Computed values

holmium sesquioxide in Ia-3 by DFT-r2SCAN => mean phonon frequency (Ho) 148 cm-1, mean phonon frequency (O) 417 cm-1